DFT results

| formula | symmetry | functional | reflectivity (450 nm) [%] | reflectivity (550 nm) [%] | reflectivity (633 nm) [%] | reflectivity (650 nm) [%] |
|---|---|---|---|---|---|---|
| orthorhombic IrNi3Si2 | #26 | DFT-r2SCAN | 47 | 48 | 50 | 51 |
| tetragonal CuNi2MnN | #123 | DFT-r2SCAN | 43 | 45 | 55 | 54 |